DFT results

When a bilayer of boron phosphide on WSSe (S-W-Se from the bottom) midway between AbA Ba and AbA Cb stacking (sites lettered from the bottom, anions in capitals, strained to a common lattice) is calculated with HSE06-D3(BJ) on r²SCAN+rVV10 geometries (remark: not checked against measurements; sensitive to the layer spacing, which this method didn't relax), the energy relative to AbA Ba stacking is -4.39 meV per unit cell.